* wurtzite InP, (101̄0) face, 7.3-Å-thick slab: DFT-PBE mean distance to the nearest neighbour 2.522 Å, distance between the film's outermost nuclei 5.436 Å, shortest distance between two atoms 2.482 Å